orthorhombic Mn3Ir4Ga [Pmmm], -0.8% isotropic strain within the (001) plane by r2SCAN => net magnetic moment 1.3 μB per atom
tetragonal SrCaNi2O4 [I4/mmm] by r2SCAN => net magnetic moment 0.2 μB per atom